Q: What does PBEsol give for the (001) facet of europium sulphide (EuS) (Fm$\bar{3}$m, #225) (5.7 Å film) (remark: doubtful)?
A: The density of states within about 0.2 eV of the Fermi level is 0.719 states/eV per atom and the spin polarisation near the Fermi level is 91.37 %.

Task: estimate the PBE result for the (001) facet of MoGeSi (Cmcm, #63) (4.6 Å film).
Answer: density of states within about 0.2 eV of the Fermi level 0.771 states/eV per atom

Task: estimate the PBE result for the (111) surface of L12 PtNi3 (Pm-3m) (10.6 Å film) (remark: doubtful).
Answer: density of states within about 0.2 eV of the Fermi level 1.701 states/eV per atom

Q: What does vdW-DF-cx give for γ′-Co$_{3}$Nb?
A: The density of states within about 0.2 eV of the Fermi level is 1.008 states/eV per atom and the mean Fermi velocity is 2.660 10⁵ m/s.

Q: What does LDA give for the (001) facet of eta-Sn$_{4}$Au (Ccce, #68) (6.7 Å film)?
A: The density of states within about 0.2 eV of the Fermi level is 0.561 states/eV per atom.

Q: What does PBEsol give for In$_{2}$NAs (P3m1, #156)?
A: The density of states within about 0.2 eV of the Fermi level is 0.193 states/eV per atom and the mean Fermi velocity is 3.851 10⁵ m/s.

Task: estimate the revPBE result for the (111) facet of L12 FeNi$_{3}$ (8.2 Å film).
Answer: density of states within about 0.2 eV of the Fermi level 0.844 states/eV per atom, spin polarisation near the Fermi level -68.97 % and largest spin moment on one atom 2.975 μB

Q: What does PBEsol give for PtPdSi2 (Pmn21)?
A: The density of states within about 0.2 eV of the Fermi level is 0.256 states/eV per atom.

Q: What does PBE give for the (11$\bar{2}$0) facet of CoPtOSe (R3m, #160) (4.6 Å film)?
A: The density of states within about 0.2 eV of the Fermi level is 0.997 states/eV per atom.

Task: estimate the PBEsol result for a (0001) surface slab of titanium (Ti) (about 12 Å thick, with In for the outermost Ti).
Answer: density of states within about 0.2 eV of the Fermi level 0.682 states/eV per atom

Q: What does rev-vdW-DF2 give for a nanosheet of ReMo$_{2}$S$_{3}$Se$_{3}$ (Cm, #8) (1 layer)?
A: The density of states within about 0.2 eV of the Fermi level is 0.726 states/eV per atom.

Task: estimate the PBEsol result for titanium monosilicide (TiSi) (Cmmm, #65).
Answer: density of states within about 0.2 eV of the Fermi level 0.566 states/eV per atom